Simulation summary

With rev-vdW-DF2, we obtain for Co/Si-terminated CoSi2(110) with additional Co adatoms on top (slab area 1.21 × 10⁻¹⁴ cm² per cell) (remark: not checked against measurements) a mean formation energy per adsorbate (0.8 per nm², against Co(s)) of -1.18 eV, a mean formation energy per adsorbate (2.5 per nm², against Co(s)) of -1.21 eV, a mean formation energy per adsorbate (4.9 per nm², against Co(s)) of -1.06 eV and a mean formation energy per adsorbate (23.9 per nm², against Co(s)) of 0.19 eV.
Calculations on an adlayer of atomic O on Si/Ti-terminated C54-TiSi2(131) (axes a < b < c) (1.11 nm² cell) with RPBE//rev-vdW-DF2 (remark: not checked against measurements) yield a mean formation energy per adsorbate (0.9 per nm², against O2(g)) of -3.85 eV, a mean formation energy per adsorbate (2.7 per nm², against O2(g)) of -3.80 eV and a mean formation energy per adsorbate (5.4 per nm², against O2(g)) of -3.61 eV.
Calculations on the Si-terminated hexagonal MoSi2(10-11) surface with a layer of adsorbed F atoms (slab area 1.07 × 10⁻¹⁴ cm² per cell) with rev-vdW-DF2 (remark: not checked against measurements; the surface itself rearranges; lies above a mixture of thinner and denser layers in rev-vdW-DF2) yield a mean formation energy per adsorbate (5.6 per nm², against F2(g)) of -3.94 eV.
Calculations on surface-bound BH on the (211) facet of rhodium (slab area 1.07 × 10⁻¹⁴ cm² per cell) with rev-vdW-DF2 yield a mean formation energy per adsorbate (20.6 per nm², against BH3(g) and H2(g)) of -1.69 eV and a mean formation energy per adsorbate (22.5 per nm², against BH3(g) and H2(g)) of -1.61 eV.
With r²SCAN+rVV10//rev-vdW-DF2, we obtain for an adlayer of atomic C on Ru(10-15) (1.35 nm² cell) (remark: the surface itself rearranges; lies above a mixture of thinner and denser layers in rev-vdW-DF2) a mean formation energy per adsorbate (11.8 per nm², against CH4(g) and H2(g)) of 1.65 eV.
Calculations on an adlayer of CH3C on Mo(321) (1.11 nm² cell) with rev-vdW-DF2 (remark: a forced packing, past saturation) yield a mean formation energy per adsorbate (13.5 per nm², against CH4(g) and H2(g)) of 2.27 eV.
Calculations on CH3O on Si-terminated t-WSi2(112) (slab area 1.24 × 10⁻¹⁴ cm² per cell) with optB88-vdW//rev-vdW-DF2 (remark: not checked against measurements) yield a mean formation energy per adsorbate (0.8 per nm², against CH4(g), H2O(g) and H2(g)) of -0.49 eV, a mean formation energy per adsorbate (2.4 per nm², against CH4(g), H2O(g) and H2(g)) of -0.48 eV and a mean formation energy per adsorbate (4.8 per nm², against CH4(g), H2O(g) and H2(g)) of -0.49 eV.
With r²SCAN+rVV10//rev-vdW-DF2, we obtain for an adlayer of Me-amd on Si-terminated IrSi(011) (axes b < a < c) (1.57 nm² cell, Me-amd: N,N'-dimethylacetamidinate) (remark: not checked against measurements; a forced packing, past saturation) a mean formation energy per adsorbate (4.4 per nm², against CH4(g), NH3(g) and H2(g)) of 3.97 eV and a mean formation energy per adsorbate (5.1 per nm², against CH4(g), NH3(g) and H2(g)) of 4.37 eV.
Calculations on adsorbed layer of C atoms on Al/Ir-terminated IrAl(110) (slab area 1.02 × 10⁻¹⁴ cm² per cell) with optB88-vdW//rev-vdW-DF2 (remark: not checked against measurements) yield a mean formation energy per adsorbate (1.0 per nm², against CH4(g) and H2(g)) of 2.44 eV, a mean formation energy per adsorbate (3.9 per nm², against CH4(g) and H2(g)) of 2.75 eV, a mean formation energy per adsorbate (4.9 per nm², against CH4(g) and H2(g)) of 2.87 eV and a mean formation energy per adsorbate (5.9 per nm², against CH4(g) and H2(g)) of 2.91 eV.
With rev-vdW-DF2, we obtain for the NH2 adlayer on the Mo/N-terminated β-Mo2N(001) surface (slab area 1.08 × 10⁻¹⁴ cm² per cell) (remark: not checked against measurements) a mean formation energy per adsorbate (0.9 per nm², against NH3(g) and H2(g)) of -1.06 eV, a mean formation energy per adsorbate (3.7 per nm², against NH3(g) and H2(g)) of -1.08 eV, a mean formation energy per adsorbate (5.6 per nm², against NH3(g) and H2(g)) of -1.07 eV, a mean formation energy per adsorbate (6.5 per nm², against NH3(g) and H2(g)) of -1.03 eV, a mean formation energy per adsorbate (7.4 per nm², against NH3(g) and H2(g)) of -1.01 eV and a mean formation energy per adsorbate (9.3 per nm², against NH3(g) and H2(g)) of -0.89 eV.
With RPBE//rev-vdW-DF2, we obtain for layer of Al adatoms on the (211) surface of Ir (slab area 1.09 × 10⁻¹⁴ cm² per cell) (remark: not checked against measurements) a mean formation energy per adsorbate (0.9 per nm², against Al(s)) of -2.02 eV, a mean formation energy per adsorbate (3.7 per nm², against Al(s)) of -1.96 eV, a mean formation energy per adsorbate (5.5 per nm², against Al(s)) of -1.84 eV, a mean formation energy per adsorbate (7.3 per nm², against Al(s)) of -1.69 eV, a mean formation energy per adsorbate (11.0 per nm², against Al(s)) of -1.51 eV and a mean formation energy per adsorbate (14.6 per nm², against Al(s)) of -1.09 eV.
With optB88-vdW//rev-vdW-DF2, we obtain for a layer of adsorbed Cl atoms on Si-terminated ZrSi2(021) (c < a < b setting) (slab area 0.92 × 10⁻¹⁴ cm² per cell) (remark: not checked against measurements; the surface itself rearranges) a mean formation energy per adsorbate (8.7 per nm², against Cl2(g)) of -2.11 eV.